{"compound": "ScIr7", "space_group": "Fm-3m", "method": "r²SCAN", "DOS at the Fermi level [per eV per atom]": 0.62}
{"compound": "TaFeSi2", "space_group": "Immm", "method": "r²SCAN", "ωp [eV]": 2.20, "root mean square (RMS) electron velocity on the Fermi surface [×10⁵ m/s]": 2.61, "figure of merit ρ0λ [×10⁻¹⁶ Ω m²]": 28.5, "minimum plasma energy ħω_p [eV]": 1.92, "maximum Drude plasma frequency [eV]": 2.39, "ρλ along the most favorable axis [×10⁻¹⁶ Ω m²]": 24.6}
{"compound": "TlAgBaF6", "space_group": "P312", "method": "r²SCAN", "n(Ba 5p) per atom summed over filled states": 5.9, "centre of gravity of the occupied Ba 5p states with respect to the top of the valence band [eV]": -10.84, "n(F 2p) per atom summed over filled states": 5.7, "centre of gravity of the occupied F 2p states with respect to the top of the valence band [eV]": -3.53}
{"compound": "Tl2Hg3Te4", "space_group": "C2/c", "method": "r2SCAN+rVV10", "valence-band separation Ev1 − Ev2 [eV]": 0.27}
{"compound": "Cr2Rh", "space_group": "Fd-3m", "method": "r²SCAN", "atomic volume [Å³ per atom]": 12.1}
{"compound": "SnClF3", "space_group": "R-3", "method": "r2SCAN+rVV10", "effective DOS Nv (T = 300 K) [cm^-3]": 2.2e+21, "valence-band separation Ev1 − Ev2 [eV]": 0.10}
{"compound": "NiPd2Ge4", "space_group": "R-3m", "method": "r²SCAN", "Pd quadrupolar coupling magnitude [MHz]": 65.6, "max. NQR freq. (Pd) [MHz]": 19.7}
{"compound": "Rb(O2)3F2", "space_group": "C2/m", "method": "r2SCAN+rVV10", "net magnetic moment μ [μ_B/atom]": 0.00}
{"compound": "BiBrCl2", "space_group": "Cm", "method": "r2SCAN+rVV10", "Bi–Cl nearest-neighbor distance [Å]": 2.73, "Bi–Br nearest-neighbor distance [Å]": 2.86}
{"compound": "CsNpTiTe5", "space_group": "Pmma", "method": "r2SCAN+rVV10", "Fermi-level DOS including spin-orbit effects [per eV per atom]": 0.34}
{"compound": "Rb2Mo3O9(SeO3)", "space_group": "P63", "method": "r2SCAN shifted to the HSE06 gap", "energy at which direct absorption first reaches 1 per micrometre [eV]": 3.83, "calculated offset of the absorption onset above the band gap [eV]": 0.02, "energy at which direct absorption first reaches 10 per micrometre [eV]": 4.51, "α at 589 nm (direct transitions only) [per μm]": 0.00, "photovoltaic efficiency limit of a 0.5 μm film from direct optical transitions [%]": 0.2}
{"compound": "Pd2CuAu3In3", "space_group": "P-62m", "method": "r²SCAN", "ωp [eV]": 6.34, "root mean square (RMS) electron velocity on the Fermi surface [×10⁵ m/s]": 10.0, "figure of merit ρ0λ [×10⁻¹⁶ Ω m²]": 12.7, "minimum plasma energy ħω_p [eV]": 6.05, "maximum Drude plasma frequency [eV]": 6.47, "ρλ along the most favorable axis [×10⁻¹⁶ Ω m²]": 12.7}
{"compound": "Ba2Cu3AgSb4", "space_group": "P-4m2", "method": "r2SCAN+rVV10", "partial DOS of Ba 5d states at EF per eV and Ba atom": 0.18, "partial DOS of Cu 3d states at EF per eV and Cu atom": 0.16, "partial DOS of Ag 4d states at EF per eV and Ag atom": 0.097, "partial DOS of Sb 5s states at EF per eV and Sb atom": 0.031, "partial DOS of Sb 5p states at EF per eV and Sb atom": 0.51}
{"compound": "C13H13NO", "space_group": "P-1", "method": "r2SCAN+rVV10", "average partial charge on carbon by Bader partitioning [e]": 0.07, "average partial charge on hydrogen by Bader partitioning [e]": 0.12, "average partial charge on oxygen by Bader partitioning [e]": -1.24, "average partial charge on nitrogen by Bader partitioning [e]": -1.20}
{"compound": "C14H12BrN5O2", "space_group": "P-1", "method": "r2SCAN+rVV10", "H–N nearest-neighbor distance [Å]": 1.03, "C–H nearest-neighbor distance [Å]": 1.08, "C–N nearest-neighbor distance [Å]": 1.16, "C–O nearest-neighbor distance [Å]": 1.23, "dNN(C–C) [Å]": 1.38, "H–Br nearest-neighbor distance [Å]": 2.35}
{"compound": "Mn3Ru", "space_group": "Cmcm", "method": "r²SCAN", "partial DOS of Mn 3d states at EF per eV and Mn atom": 0.40, "partial DOS of Ru 4d states at EF per eV and Ru atom": 0.62}
{"compound": "Rb2TiSb2", "space_group": "Ibam", "method": "r2SCAN+rVV10", "atomic volume [Å³ per atom]": 40.0}
{"compound": "Sr2MgAu3In4", "space_group": "P-4m2", "method": "r²SCAN", "wavelength of the dip in R(λ) [nm]": 740, "R_min at the reflectivity dip [%]": 58}
{"compound": "Nb2Ni3Zn", "space_group": "Fmmm", "method": "r²SCAN", "principal EFG component Vzz at the Zn site [×10²¹ V/m²]": 4.66, "EFG asymmetry (Zn)": 0.02, "Zn quadrupolar coupling magnitude [MHz]": 13.8, "max. NQR freq. (Zn) [MHz]": 4.13}
{"compound": "ZrFe4Ir", "space_group": "F-43m", "method": "r²SCAN", "imaginary dielectric function ε2 (interband only) at 3 eV": 18, "imaginary dielectric function ε2 (interband only) at 5 eV": 11}
{"compound": "K2PmHoTe4", "space_group": "P2/m", "method": "r2SCAN+rVV10 shifted to the HSE06 gap", "RI (λ = 589 nm, ⊥ ab plane)": 2.61, "real part of the refractive index for E ∥ a at 589 nm": 2.95, "real part of the refractive index for E ∥ b at 589 nm": 2.95}
{"compound": "YPuBr5", "space_group": "P21/m", "method": "HSE06", "calculated band gap [eV]": 0.54}
{"compound": "CsRbTl2Br4", "space_group": "P2/m", "method": "r2SCAN+rVV10", "m*_DOS (electrons) [m_e]": 0.47, "NC (300 K) [cm^-3]": 8.2e+18, "E_CB2 − E_CB1 [eV]": 0.66, "hole effective mass [m_e]": 2.0, "density of states effective mass of holes [m_e]": 2.9, "effective DOS Nv (T = 300 K) [cm^-3]": 1.2e+20}
{"compound": "ZnNiGe2O6", "space_group": "C2/c", "method": "r2SCAN+U", "calculated band gap [eV]": 2.59}